Relaxed structures from a DFT study of an ordered monolayer of the carboxylic acid C11H5F17O2 (R-COOH → RCOO* + H*, R = 1H,1H,2H,2H-perfluorodecyl, H* on a surface anion) on bare wurtzite ZnO(10-10)

They can include metastable forms, forms that only their symmetry keeps from distorting, and reference structures, such as a clean host or a free molecule. Many lattices were held, and may come from another functional. Learned potentials proposed many of the starting structures, and made any amorphous part.

A slab (11 C, 17 F, 5 H, 18 O and 16 Zn atoms), relaxed in rev-vdW-DF2 with the first 16 atoms held:
67
Lattice="-3.2257 5.1962 0 -3.2257 -5.1962 0 0 0 42" pbc="T T F"
O -4.84 1.972 1
O -1.615 1.972 1
Zn -4.844 0.163 1.344
Zn -1.618 0.163 1.344
Zn -3.227 -2.618 1.815
Zn -3.227 2.578 1.815
O -3.231 -0.655 1.964
O -3.231 4.541 1.964
O -3.223 -3.255 3.765
O -3.223 1.941 3.765
Zn -3.227 -0.017 3.878
Zn -3.227 5.179 3.878
Zn -4.836 2.556 4.675
Zn -1.61 2.556 4.675
O -4.839 -0.666 4.758
O -1.613 -0.666 4.758
Zn -4.828 -0.038 6.647
O -4.851 1.946 6.596
O -1.601 1.954 6.597
Zn -1.613 -0.028 6.651
Zn -3.227 2.575 7.537
Zn -3.226 -2.669 7.618
O -3.215 -0.681 7.596
O -3.225 4.566 7.617
O -3.23 1.928 9.396
Zn -3.314 -0.051 9.467
Zn -6.338 -0.033 9.512
O -3.224 -3.242 9.56
O -1.603 -0.678 10.405
Zn -4.791 2.501 10.447
O -4.816 -0.681 10.495
Zn -1.672 2.605 10.468
H -1.632 -0.208 11.276
O -2.108 1.435 12.073
O -4.293 2.016 12.306
C -3.27 1.329 12.617
H -5.429 -0.337 13.321
H -2.9 -0.629 13.366
C -3.384 0.3 13.719
C -4.823 0.038 14.163
H -5.288 0.966 14.528
H -2.767 0.657 14.561
F -4.435 -2.231 14.797
F -3.82 3.355 15.035
C -4.84 -0.99 15.275
C -3.02 4.008 15.942
F -0.345 0.045 16.174
F -3.937 -0.638 16.259
F -1.964 -2.926 17.079
F -2.396 2.014 17.097
C -3.005 3.225 17.299
C -4.405 2.962 17.958
F -5.496 -1.238 18.179
F -1.766 -1.03 18.225
F -4.07 0.832 18.987
C -4.32 2.137 19.299
F -3.486 -3.173 19.358
F -3.293 2.601 20.061
C -2.401 -2.988 20.166
F -2.482 -1.747 20.734
F -6.02 -0.066 20.76
C -5.669 1.131 21.307
F -4.433 1.007 21.876
F -1.451 1.725 21.944
C -3.457 -3.756 22.455
F -3.04 -2.717 23.209
F -0.337 0.349 23.247

A slab (11 C, 17 F, 5 H, 18 O and 16 Zn atoms), relaxed in rev-vdW-DF2 with the first 16 atoms held:
67
Lattice="6.4513 0 0 0 5.1962 0 0 0 42" pbc="T T F"
O 1.611 1.972 1
O 4.837 1.972 1
Zn 1.607 0.163 1.344
Zn 4.833 0.163 1.344
Zn 3.224 2.578 1.815
Zn 6.45 2.578 1.815
O 3.22 4.541 1.964
O 6.446 4.541 1.964
O 0.003 1.941 3.765
O 3.228 1.941 3.765
Zn 3.225 5.179 3.878
Zn 6.45 5.179 3.878
Zn 1.616 2.556 4.675
Zn 4.841 2.556 4.675
O 1.612 4.53 4.758
O 4.838 4.53 4.758
O 1.649 1.943 6.599
O 4.815 1.948 6.594
Zn 4.824 5.164 6.65
Zn 1.633 5.155 6.65
Zn 0.005 2.544 7.517
Zn 3.234 2.545 7.634
O 3.236 4.538 7.645
O 6.446 4.53 7.569
O 0.009 1.914 9.385
Zn 0.097 5.136 9.445
Zn 3.124 5.151 9.539
O 3.246 1.941 9.566
Zn 1.569 2.602 10.441
O 4.844 4.466 10.447
Zn 4.911 2.461 10.468
O 1.586 4.517 10.474
H 4.898 4.942 11.313
O 5.354 1.411 12.12
O 1.117 1.908 12.273
C 0.089 1.263 12.623
H 2.035 4.399 13.234
H 6.01 4.578 13.487
C 0.192 0.249 13.74
C 1.627 5.015 14.052
H 2.269 0.704 14.17
H 6.176 0.716 14.625
F 3.597 2.924 14.92
F 0.907 3.061 15.225
C 1.652 4.228 15.344
C 3.085 3.823 15.827
F 3.868 4.947 15.791
F 1.061 4.97 16.345
F 5.167 1.929 16.94
F 2.405 2.059 17.265
C 3.161 3.198 17.267
C 4.607 2.846 17.783
F 5.353 3.985 17.756
F 2.623 4.088 18.147
F 0.175 0.959 19.006
C 4.641 2.268 19.25
F 3.891 1.128 19.281
F 0.403 3.048 19.722
C 6.077 1.927 19.793
F 4.084 3.19 20.088
F 1.666 0.103 21.095
C 6.103 1.422 21.279
F 5.335 0.299 21.384
C 1.074 1.065 21.832
F 1.87 2.156 21.853
F 5.593 2.387 22.098
F 0.929 0.611 23.098

A slab (11 C, 17 F, 5 H, 18 O and 16 Zn atoms), relaxed in rev-vdW-DF2 with the first 16 atoms held:
67
Lattice="-3.2257 5.1962 0 -3.2257 -5.1962 0 0 0 42" pbc="T T F"
O -4.84 1.972 1
O -1.615 1.972 1
Zn -4.844 0.163 1.344
Zn -1.618 0.163 1.344
Zn -3.227 -2.618 1.815
Zn -3.227 2.578 1.815
O -3.231 -0.655 1.964
O -3.231 4.541 1.964
O -3.223 -3.255 3.765
O -3.223 1.941 3.765
Zn -3.227 -0.017 3.878
Zn -3.227 5.179 3.878
Zn -4.836 2.556 4.675
Zn -1.61 2.556 4.675
O -4.839 -0.666 4.758
O -1.613 -0.666 4.758
Zn -4.832 -0.037 6.647
O -4.852 1.947 6.598
O -1.603 1.951 6.594
Zn -1.616 -0.031 6.652
Zn -3.224 2.575 7.536
Zn -3.232 -2.67 7.615
O -3.219 -0.682 7.596
O -3.228 4.566 7.619
O -3.229 1.927 9.394
Zn -3.325 -0.051 9.468
Zn -6.338 -0.033 9.516
O -3.239 -3.242 9.557
O -1.611 -0.661 10.403
Zn -4.801 2.519 10.411
O -4.82 -0.691 10.495
Zn -1.683 2.593 10.491
H -1.637 -0.226 11.291
O -2.13 1.449 12.129
O -4.305 2.083 12.271
C -3.314 1.375 12.632
H -3.464 -0.654 13.158
C -3.535 0.312 13.692
H -5.681 0.651 13.661
H -2.697 0.324 14.408
C -4.897 0.383 14.386
H -5.151 -0.593 14.825
F -4.431 2.627 15.102
F -3.862 -2.967 15.193
C -4.894 1.39 15.519
C -3.085 -3.59 16.147
F -0.405 0.375 16.39
F -4.029 0.966 16.508
F -2.604 -1.514 17.192
F -2.122 3.286 17.173
C -3.13 -2.745 17.467
C -4.562 -2.556 18.088
F -1.864 1.408 18.335
F -2.35 -3.364 18.399
F -4.064 -0.496 19.186
F -3.582 4.29 19.171
C -4.581 -1.734 19.431
C -2.784 3.634 20.066
F -3.789 -2.373 20.341
F -3.314 2.4 20.308
F -1.846 0.035 21.219
F -5.528 0.49 21.204
C -2.802 4.435 21.414
C -0.995 -0.596 22.059
F -5.247 -1.403 22.333
F -1.519 -1.794 22.396
F -0.865 0.15 23.18

A slab (22 C, 34 F, 10 H, 44 O and 40 Zn atoms), relaxed in rev-vdW-DF2 with the first 40 atoms held:
150
Lattice="-12.9026 5.1962 0 -3.2257 -5.1962 0 0 0 42" pbc="T T F"
O -8.066 -3.225 1
O -4.84 -3.225 1
O -14.517 1.971 1
O -11.291 1.972 1
O -8.066 1.972 1
Zn -14.521 0.163 1.344
Zn -11.295 0.163 1.344
Zn -8.07 0.163 1.344
Zn -4.844 0.163 1.344
Zn -1.618 0.163 1.344
Zn -6.453 -2.618 1.815
Zn -3.227 -2.618 1.815
Zn -12.904 2.578 1.815
Zn -9.678 2.578 1.815
Zn -6.453 2.578 1.815
O -12.908 -0.656 1.964
O -9.682 -0.656 1.964
O -6.457 -0.656 1.964
O -3.231 -0.656 1.964
O -12.908 4.541 1.964
O -6.449 -3.256 3.765
O -3.223 -3.256 3.765
O -12.9 1.941 3.765
O -9.674 1.941 3.765
O -6.449 1.941 3.765
Zn -12.903 -0.017 3.878
Zn -9.678 -0.017 3.878
Zn -6.452 -0.017 3.878
Zn -3.227 -0.017 3.878
Zn -12.903 5.179 3.878
Zn -8.061 -2.64 4.675
Zn -4.836 -2.64 4.675
Zn -14.513 2.556 4.675
Zn -11.287 2.556 4.675
Zn -8.061 2.556 4.675
O -11.29 -0.666 4.758
O -8.065 -0.666 4.758
O -4.839 -0.666 4.758
O -1.613 -0.666 4.758
O -11.29 4.53 4.758
O -8.042 -3.245 6.599
O -4.857 -3.235 6.592
Zn -4.852 -0.029 6.645
Zn -1.613 -0.015 6.644
O -14.522 1.93 6.582
O -8.056 1.949 6.587
O -11.265 1.954 6.617
Zn -14.499 -0.059 6.659
Zn -11.296 -0.038 6.662
Zn -8.054 -0.035 6.653
Zn -3.236 -2.592 7.507
Zn -12.914 2.52 7.546
Zn -6.44 2.567 7.549
Zn -6.447 -2.667 7.635
O -6.452 -0.681 7.603
O -12.899 -0.643 7.649
O -9.666 -0.642 7.604
O -3.224 -0.609 7.616
Zn -9.633 2.565 7.59
O -12.913 4.508 7.572
O -3.237 -3.219 9.37
Zn -16.034 0.021 9.411
O -6.435 1.916 9.404
Zn -6.353 -0.061 9.482
Zn -9.788 -0.048 9.499
Zn -3.347 -0.024 9.52
O -12.909 1.943 9.495
O -9.623 1.928 9.524
O -6.441 -3.234 9.58
Zn -12.868 -0.068 9.63
Zn -11.259 2.734 10.137
Zn -1.644 -2.631 10.344
O -8.065 -0.678 10.401
O -1.593 -0.631 10.352
Zn -8.109 -2.685 10.45
Zn -4.772 -2.6 10.521
O -11.278 -0.702 10.49
O -4.851 -0.686 10.518
O -14.55 -0.615 10.469
Zn -7.98 2.592 10.507
H -1.537 -0.215 11.25
H -8.054 -0.222 11.28
O -4.264 -3.825 12.094
O -7.564 1.39 12.097
O -2.18 -2.961 12.21
O -5.412 2.073 12.312
C -3.059 -3.817 12.547
C -6.395 1.33 12.629
H -13.605 -0.05 12.684
H -4.142 -0.182 13.183
H -12.791 4.553 13.245
H -6.614 -0.668 13.345
C -15.563 0.315 13.548
C -14.039 0.221 13.661
C -6.191 0.285 13.709
F -11.412 -1.205 13.821
H -13.628 1.196 13.958
C -4.713 0.14 14.07
F -10.702 3.108 14.248
H -4.306 1.11 14.391
H -3.118 -4.612 14.516
F -2.253 -1.334 14.521
H -6.799 0.577 14.583
C -13.601 -0.809 14.673
F -4.851 -2.137 14.767
C -12.059 -0.772 14.951
C -4.48 -0.864 15.174
F -11.704 0.531 15.173
F -9.394 -2.201 15.363
C -2.979 -0.909 15.609
F -14.254 -0.61 15.875
F -2.594 0.372 15.899
F -8.704 2.271 15.95
F -13.378 2.666 16.084
C -11.565 -1.624 16.169
F -5.24 -0.567 16.288
C -10.011 -1.591 16.426
F -9.585 -0.298 16.486
F -3.054 -3.09 16.568
C -2.615 -1.82 16.83
F -7.372 -2.815 16.938
C -13.975 3.307 17.134
F -0.583 -0.619 17.217
F -12.185 -1.173 17.297
F -11.438 1.905 17.634
F -6.762 1.581 17.675
C -9.568 -2.319 17.751
F -3.262 -1.347 17.932
C -8.022 -2.3 18.024
F -7.629 -1.006 18.201
F -14.111 1.295 18.408
C -13.594 2.558 18.462
F -5.328 -3.553 18.56
C -12.044 2.464 18.722
F -10.175 -1.714 18.812
F -11.561 3.73 18.896
F -4.699 0.771 19.122
F -9.367 1.291 19.235
C -7.582 -3.117 19.289
F -1.251 -1.971 19.512
C -6.048 -3.077 19.6
F -11.987 0.311 19.753
F -5.641 -1.822 19.881
C -11.642 1.611 19.973
C -10.111 1.64 20.31
F -8.227 -2.625 20.387
F -5.815 -3.86 20.678
F -9.728 2.864 20.728
F -12.307 2.064 21.075
F -9.876 0.751 21.302

A slab (22 C, 34 F, 10 H, 44 O and 40 Zn atoms), relaxed in rev-vdW-DF2 with the first 40 atoms held:
150
Lattice="3.2257 10.3924 0 -6.4513 5.1962 0 0 0 42" pbc="T T F"
O -1.615 1.972 1
O -4.84 7.168 1
O -1.615 7.168 1
O 1.611 7.168 1
O -1.615 12.364 1
Zn -4.844 5.359 1.344
Zn -1.618 5.359 1.344
Zn 1.607 5.359 1.344
Zn -1.618 10.555 1.344
Zn 1.607 10.555 1.344
Zn -0.001 2.578 1.815
Zn -3.227 7.774 1.815
Zn -0.001 7.774 1.815
Zn -3.227 12.97 1.815
Zn -0.001 12.97 1.815
O -3.231 4.541 1.964
O -0.005 4.541 1.964
O -3.231 9.737 1.964
O -0.005 9.737 1.964
O -3.231 14.933 1.964
O 0.003 1.941 3.765
O -3.223 7.137 3.765
O 0.003 7.137 3.765
O -3.223 12.333 3.765
O 0.003 12.333 3.765
Zn -3.227 5.179 3.878
Zn -0.001 5.179 3.878
Zn -3.227 10.376 3.878
Zn -0.001 10.376 3.878
Zn -3.227 15.572 3.878
Zn -1.61 2.556 4.675
Zn -4.836 7.752 4.675
Zn -1.61 7.752 4.675
Zn 1.616 7.752 4.675
Zn -1.61 12.948 4.675
O -4.839 4.53 4.758
O -1.613 4.53 4.758
O -4.839 9.726 4.758
O -1.613 9.726 4.758
O 1.612 9.726 4.758
O -1.59 1.94 6.596
Zn -1.616 5.154 6.648
O -4.864 7.15 6.594
O -1.627 7.135 6.581
O 1.623 7.152 6.63
Zn -1.619 10.37 6.639
O -1.619 12.346 6.584
Zn -4.864 5.166 6.654
Zn 1.635 10.346 6.666
Zn -4.845 10.356 6.652
Zn -3.242 7.759 7.543
Zn 0.009 12.954 7.527
Zn 0 2.531 7.632
O -3.231 4.543 7.584
O -0.012 4.532 7.608
Zn -0.033 7.733 7.554
O -3.218 9.748 7.601
O -0.015 9.714 7.571
Zn -3.191 12.971 7.594
O -3.221 14.953 7.665
O -3.268 7.138 9.41
Zn 0.053 10.361 9.431
O 0.002 12.325 9.393
Zn -3.381 5.165 9.456
Zn 0.072 5.15 9.491
O -0.074 7.142 9.502
Zn -3.311 10.343 9.493
O -3.153 12.316 9.522
O 0.014 1.973 9.569
Zn -3.187 15.55 9.651
Zn 1.624 7.87 10.11
Zn -1.651 2.506 10.425
O -1.641 4.528 10.398
O -1.619 9.65 10.431
O 1.58 9.729 10.412
O -4.82 4.505 10.524
Zn -1.709 7.651 10.486
Zn -4.806 7.874 10.486
O -4.851 9.789 10.467
Zn -1.53 13 10.509
H -1.681 4.953 11.288
H -1.585 10.157 11.284
O -1.049 11.747 12.057
O -2.147 6.641 12.176
O -2.119 2.004 12.297
O -4.339 7.235 12.318
H 2.117 9.893 12.434
F 0.999 7.488 12.597
C 0.127 11.624 12.555
C -3.333 6.568 12.691
H -0.321 9.643 13.199
F -3.474 11.106 13.2
H -4.317 4.875 13.446
H -1.877 4.243 13.537
C 1.821 10.034 13.487
C 0.351 10.459 13.507
C -3.568 5.593 13.825
C 1.362 7.49 13.941
H 2.461 10.827 13.909
F -2.935 13.671 13.862
F 1.039 5.147 13.958
C 2.207 8.774 14.221
C -4.423 11.272 14.16
C -2.32 4.869 14.326
H 0.017 10.773 14.509
H -4.063 6.152 14.637
H -1.551 5.581 14.656
F 0.204 7.549 14.659
F -2.57 9.124 14.703
F -3.493 2.926 15.044
F -0.598 2.806 15.116
C -2.657 3.944 15.478
F 2.192 8.942 15.594
C -3.8 10.996 15.568
C -3.296 9.524 15.793
F -2.729 11.821 15.761
F -4.369 8.694 15.925
C -1.386 3.306 16.126
F 1.027 11.503 16.434
F -3.341 4.603 16.48
F 1.695 6.076 16.501
F -1.996 7.115 16.479
F -0.699 4.314 16.748
F -1.145 9.88 16.775
F -6 6.221 16.9
C -1.638 2.14 17.138
C -2.385 9.389 17.07
C -2.223 7.916 17.566
C -0.363 1.575 17.854
F 0.142 7.779 17.953
F -2.516 2.555 18.099
F -2.923 10.126 18.082
F -3.373 7.526 18.174
F -2.589 14.243 18.195
F 0.302 2.593 18.467
F 1.479 10.117 18.549
C -1.05 7.683 18.573
C 2.536 10.876 18.95
F -1.167 6.441 19.093
C -2.708 15.111 19.242
F -4.793 5.464 19.336
F -1.105 8.587 19.578
F -1.934 12.182 19.801
F -1.038 1.132 20.099
F 2.361 8.502 20.588
C -2.854 14.28 20.56
F -3.766 3.254 20.67
C -1.793 13.143 20.739
F -2.731 15.115 21.63
F -1.97 12.584 21.957

A slab (22 C, 34 F, 10 H, 44 O and 40 Zn atoms), relaxed in rev-vdW-DF2 with the first 40 atoms held:
150
Lattice="-12.9026 5.1962 0 -3.2257 -5.1962 0 0 0 42" pbc="T T F"
O -8.066 -3.225 1
O -4.84 -3.225 1
O -14.517 1.971 1
O -11.291 1.972 1
O -8.066 1.972 1
Zn -14.521 0.163 1.344
Zn -11.295 0.163 1.344
Zn -8.07 0.163 1.344
Zn -4.844 0.163 1.344
Zn -1.618 0.163 1.344
Zn -6.453 -2.618 1.815
Zn -3.227 -2.618 1.815
Zn -12.904 2.578 1.815
Zn -9.678 2.578 1.815
Zn -6.453 2.578 1.815
O -12.908 -0.656 1.964
O -9.682 -0.656 1.964
O -6.457 -0.656 1.964
O -3.231 -0.656 1.964
O -12.908 4.541 1.964
O -6.449 -3.256 3.765
O -3.223 -3.256 3.765
O -12.9 1.941 3.765
O -9.674 1.941 3.765
O -6.449 1.941 3.765
Zn -12.903 -0.017 3.878
Zn -9.678 -0.017 3.878
Zn -6.452 -0.017 3.878
Zn -3.227 -0.017 3.878
Zn -12.903 5.179 3.878
Zn -8.061 -2.64 4.675
Zn -4.836 -2.64 4.675
Zn -14.513 2.556 4.675
Zn -11.287 2.556 4.675
Zn -8.061 2.556 4.675
O -11.29 -0.666 4.758
O -8.065 -0.666 4.758
O -4.839 -0.666 4.758
O -1.613 -0.666 4.758
O -11.29 4.53 4.758
O -4.841 -3.276 6.579
O -8.079 -3.24 6.591
Zn -11.28 -0.028 6.649
Zn -8.072 -0.033 6.645
Zn -4.836 -0.021 6.644
O -8.044 1.947 6.591
O -14.498 1.959 6.626
O -11.282 1.954 6.587
Zn -1.601 -0.07 6.666
Zn -14.525 -0.032 6.663
Zn -6.452 -2.611 7.512
Zn -9.662 2.574 7.54
Zn -3.249 -2.686 7.569
O -9.68 -0.675 7.6
O -3.241 -0.698 7.582
O -12.89 -0.635 7.601
O -6.447 -0.625 7.61
Zn -6.45 2.535 7.614
Zn -12.861 2.571 7.589
O -12.897 4.557 7.656
O -6.46 -3.247 9.371
Zn -3.152 -0.012 9.432
O -9.645 1.937 9.399
O -3.264 -3.26 9.525
Zn -13.002 -0.043 9.494
Zn -9.577 -0.036 9.473
Zn -6.564 -0.031 9.505
O -12.835 1.933 9.524
O -6.448 1.955 9.547
Zn -12.877 5.117 9.65
Zn -1.59 -2.502 10.135
Zn -4.905 -2.696 10.432
O -11.279 -0.664 10.409
O -4.84 -0.677 10.387
Zn -8.015 -2.581 10.453
O -8.077 -0.674 10.5
O -1.652 -0.65 10.462
Zn -8.091 2.52 10.452
Zn -11.193 2.611 10.493
O -11.266 4.512 10.491
H -11.262 -0.212 11.288
H -4.811 -0.22 11.263
O -10.717 1.461 12.101
O -4.362 1.452 12.063
O -5.417 -3.104 12.301
O -8.532 2.055 12.329
C -6.456 -3.745 12.672
H -1.908 -0.801 12.715
C -9.561 1.382 12.657
H -3.499 -1.454 13.215
H -9.811 -0.584 13.388
F -13.805 2.091 13.43
C -2.647 -0.829 13.534
H -7.303 0.085 13.545
C -9.449 0.38 13.786
C -3.108 0.599 13.909
C -8.036 0.228 14.356
H -4.068 0.563 14.438
F -2.745 -3.702 14.501
F -8.188 -2.133 14.508
H -5.578 -4.133 14.556
H -10.167 0.673 14.568
C -14.51 2.244 14.602
C -2.012 -1.458 14.749
F -13.501 -0.47 14.882
H -7.738 1.123 14.924
F -0.857 -0.777 15.082
F -5.673 -1.517 15.163
C -7.984 -0.984 15.262
F -12.31 2.036 15.506
F -2.867 -1.363 15.83
C -13.612 1.725 15.794
C -6.658 -1.169 16.059
C -13.709 0.185 16.066
F -8.999 -0.944 16.196
F -9.634 2.585 16.423
F -14.957 -0.094 16.532
F -11.421 -0.206 16.64
F -6.32 0.032 16.619
F -7.386 -3.341 16.74
F -4.726 -3.48 16.795
F -13.968 2.373 16.938
C -12.686 -0.336 17.136
C -6.723 -2.242 17.207
C -9.64 3.359 17.554
C -5.327 -2.703 17.747
F -7.414 2.512 17.739
F -4.564 -1.598 17.976
F -10.84 3.201 18.181
F -7.423 -1.715 18.255
F -12.814 0.438 18.252
F -0.919 -0.289 18.545
F -9.42 0.618 18.503
C -8.499 2.828 18.502
F -3.016 -3.634 19.039
F -3.247 0.812 19.017
C -5.408 -3.534 19.081
C -8.891 1.556 19.32
C -4.115 -4.385 19.352
F -11.365 -1.407 19.401
F -7.78 1.052 19.902
F -5.596 -2.67 20.12
F -9.785 1.855 20.286
F -12.959 3.251 20.485
F -14.614 -0.404 20.569
C -3.975 -4.86 20.837
C -12.587 4.41 21.066
F -1.954 -0.146 21.268
F -3.618 -3.797 21.612
F -12.459 4.201 22.395

A slab (11 C, 17 F, 5 H, 26 O and 24 Zn atoms), relaxed in rev-vdW-DF2 with the first 24 atoms held:
83
Lattice="-6.4513 5.1962 0 -3.2257 -5.1962 0 0 0 42" pbc="T T F"
O -4.84 -3.225 1
O -8.066 1.972 1
O -4.84 1.972 1
Zn -8.07 0.163 1.344
Zn -4.844 0.163 1.344
Zn -1.618 0.163 1.344
Zn -3.227 -2.618 1.815
Zn -6.453 2.578 1.815
Zn -3.227 2.578 1.815
O -6.457 -0.655 1.964
O -3.231 -0.655 1.964
O -6.457 4.541 1.964
O -3.223 -3.256 3.765
O -6.449 1.941 3.765
O -3.223 1.941 3.765
Zn -6.452 -0.017 3.878
Zn -3.227 -0.017 3.878
Zn -6.452 5.179 3.878
Zn -4.836 -2.64 4.675
Zn -8.061 2.556 4.675
Zn -4.836 2.556 4.675
O -8.065 -0.666 4.758
O -4.839 -0.666 4.758
O -1.613 -0.666 4.758
O -4.838 -3.278 6.577
Zn -4.836 -0.018 6.641
O -8.051 1.959 6.621
O -4.841 1.959 6.588
Zn -1.603 -0.07 6.665
Zn -8.082 -0.031 6.66
Zn -3.215 2.582 7.525
Zn -3.25 -2.687 7.574
O -3.243 -0.697 7.578
O -6.444 -0.632 7.593
Zn -6.423 2.569 7.595
O -6.449 4.554 7.655
Zn -3.158 -0.018 9.427
O -3.21 1.948 9.385
O -3.257 -3.26 9.518
Zn -6.568 -0.043 9.485
O -6.398 1.931 9.528
Zn -6.442 5.123 9.64
Zn -1.6 -2.507 10.178
O -4.846 -0.692 10.387
Zn -4.882 -2.698 10.461
O -8.056 -0.669 10.499
O -1.66 -0.648 10.463
Zn -4.757 2.63 10.473
H -4.833 -0.196 11.244
O -4.288 1.42 12.03
O -5.299 -3.329 12.301
C -3.128 1.194 12.534
H -1.105 -0.556 12.748
F -2.082 -2.856 12.885
H -3.8 -0.729 13.112
C -3.076 0.015 13.482
C -1.694 -0.619 13.677
F -6.729 0.338 13.825
C -1.859 -2.083 14.035
F -5.96 2.775 14.081
H -3.484 0.356 14.447
H -1.131 -0.112 14.475
F -2.961 -2.277 14.842
C -7.101 2.486 14.779
C -7.172 0.92 14.975
F -5.735 -1.667 15.15
F -8.467 0.532 15.183
F -7.019 3.102 16.002
F -5.06 0.903 16.072
C -6.329 0.4 16.193
C -6.232 -1.16 16.315
F -7.493 -1.647 16.513
F -2.191 1.313 16.529
F -4.029 -1.353 17.226
F -6.888 0.875 17.34
C -5.328 -1.673 17.496
C -5.435 -3.224 17.729
F -3.11 -3.795 17.941
F -3.387 1.705 18.359
C -4.288 -3.835 18.597
F -5.694 -1.058 18.656
F -1.366 0.069 18.857
F -4.167 -3.168 19.766

A slab (11 C, 17 F, 5 H, 26 O and 24 Zn atoms), relaxed in rev-vdW-DF2 with the first 24 atoms held:
83
Lattice="-6.4513 5.1962 0 -3.2257 -5.1962 0 0 0 42" pbc="T T F"
O -4.84 -3.225 1
O -8.066 1.972 1
O -4.84 1.972 1
Zn -8.07 0.163 1.344
Zn -4.844 0.163 1.344
Zn -1.618 0.163 1.344
Zn -3.227 -2.618 1.815
Zn -6.453 2.578 1.815
Zn -3.227 2.578 1.815
O -6.457 -0.655 1.964
O -3.231 -0.655 1.964
O -6.457 4.541 1.964
O -3.223 -3.256 3.765
O -6.449 1.941 3.765
O -3.223 1.941 3.765
Zn -6.452 -0.017 3.878
Zn -3.227 -0.017 3.878
Zn -6.452 5.179 3.878
Zn -4.836 -2.64 4.675
Zn -8.061 2.556 4.675
Zn -4.836 2.556 4.675
O -8.065 -0.666 4.758
O -4.839 -0.666 4.758
O -1.613 -0.666 4.758
O -4.831 -3.238 6.621
Zn -8.06 -0.022 6.643
O -4.845 1.916 6.576
O -8.069 1.955 6.584
Zn -4.832 -0.071 6.666
Zn -1.633 -0.031 6.662
Zn -6.447 2.58 7.524
Zn -3.197 -2.625 7.585
O -6.469 -0.697 7.589
Zn -3.258 2.509 7.568
O -6.444 4.562 7.59
O -3.228 -0.641 7.658
Zn -6.38 -0.01 9.441
O -6.448 1.95 9.385
O -3.176 -3.269 9.513
Zn -0.112 -0.048 9.485
O -3.279 1.928 9.516
Zn -3.222 -0.082 9.653
Zn -4.835 -2.516 10.13
O -8.063 -0.67 10.392
Zn -4.897 2.517 10.449
O -4.89 -0.669 10.479
O -1.603 -0.677 10.485
Zn -7.997 2.622 10.482
H -8.054 -0.214 11.27
O -7.57 1.456 12.081
O -5.396 2.077 12.31
C -6.412 1.384 12.635
H -4.78 -0.797 12.712
F -2.987 0.821 13.197
C -4.98 -0.443 13.738
H -7.131 -0.283 13.744
C -6.267 0.395 13.769
F -2.597 -1.844 14.202
F -0.538 -0.305 14.188
C -3.72 0.258 14.229
H -5.143 -1.326 14.379
H -6.34 0.963 14.712
C -2.758 -0.72 14.969
F -4.017 1.276 15.114
C -1.33 -0.149 15.293
F -4.643 -4.014 15.582
F -4.947 3.767 15.651
F -3.36 -1.093 16.147
F -8.523 0.683 16.252
F -7.3 2.987 16.408
C -0.64 -0.863 16.51
C -8.772 -0.619 16.575
F -6.053 -0.091 17.092
F -6.252 -2.281 17.409
F -1.206 -0.409 17.665
C -6.566 -1.058 17.917
C -8.127 -0.913 17.973
F -5.424 3.122 18.465
F -8.441 0.109 18.822
F -4.555 -1.275 19.156
C -5.849 -0.914 19.298
F -5.893 0.361 19.738
F -6.43 -1.721 20.216

A slab (11 C, 17 F, 5 H, 26 O and 24 Zn atoms), relaxed in rev-vdW-DF2 with the first 24 atoms held:
83
Lattice="-6.4513 5.1962 0 -3.2257 -5.1962 0 0 0 42" pbc="T T F"
O -4.84 -3.225 1
O -8.066 1.972 1
O -4.84 1.972 1
Zn -8.07 0.163 1.344
Zn -4.844 0.163 1.344
Zn -1.618 0.163 1.344
Zn -3.227 -2.618 1.815
Zn -6.453 2.578 1.815
Zn -3.227 2.578 1.815
O -6.457 -0.655 1.964
O -3.231 -0.655 1.964
O -6.457 4.541 1.964
O -3.223 -3.256 3.765
O -6.449 1.941 3.765
O -3.223 1.941 3.765
Zn -6.452 -0.017 3.878
Zn -3.227 -0.017 3.878
Zn -6.452 5.179 3.878
Zn -4.836 -2.64 4.675
Zn -8.061 2.556 4.675
Zn -4.836 2.556 4.675
O -8.065 -0.666 4.758
O -4.839 -0.666 4.758
O -1.613 -0.666 4.758
O -4.822 -3.238 6.62
Zn -8.065 -0.021 6.644
O -4.846 1.921 6.581
O -8.074 1.956 6.585
Zn -4.828 -0.068 6.662
Zn -1.632 -0.031 6.66
Zn -6.456 2.588 7.52
Zn -3.195 -2.631 7.605
O -6.466 -0.697 7.576
Zn -3.247 2.511 7.559
O -6.448 4.569 7.599
O -3.226 -0.644 7.656
Zn -6.376 0.001 9.42
O -6.469 1.958 9.38
O -3.184 -3.269 9.539
Zn -0.133 -0.049 9.501
O -3.248 1.935 9.51
Zn -3.206 -0.078 9.639
Zn -4.825 -2.475 10.158
O -8.06 -0.658 10.357
Zn -4.889 2.542 10.374
O -1.614 -0.704 10.502
O -4.886 -0.625 10.475
Zn -8 2.589 10.541
H -8.028 -0.229 11.25
O -7.521 1.343 12.094
O -5.426 2.175 12.241
C -6.318 1.319 12.546
H -3.923 0.073 12.704
H -6.308 -0.75 13.067
C -5.933 0.197 13.492
C -4.416 0.17 13.685
F -1.689 -0.832 13.767
F -4.078 -2.183 13.869
H -4.084 1.113 14.139
H -6.467 0.345 14.446
C -3.933 -0.976 14.539
C -2.425 -0.802 14.925
F -6.109 3.041 14.994
F -2.059 -3.102 15.452
F -2.286 0.439 15.491
F -4.664 -1.084 15.707
C -1.821 -1.84 15.925
C -6.715 3.503 16.13
F -3.993 2.478 16.343
F -6.383 4.816 16.291
F -2.446 -1.699 17.128
F -6.537 1.408 17.25
C -6.156 2.717 17.369
C -4.593 2.771 17.534
F -4.975 -3.131 17.91
F -7.472 -1.155 17.893
F -4.118 0.503 18.107
F -6.703 3.243 18.5
C -4.033 1.769 18.605
C -2.54 2.018 19.004
F -5.632 -2.025 19.694
F -4.781 1.846 19.744
F -2.132 0.995 19.79
